First-principles data

According to r²SCAN, diffusion of interstitial argon in cubic Ta (tantalum) (#229) (Ar in 4-fold Ta coordination at the rate-determining saddle point for three-dimensional diffusion) has a nearest Ar–Ta separation of 2.33 Å, a distance between the Ar atom and the closest Ta site of the perfect lattice of 1.85 Å and an Ar jump distance of 1.65 Å.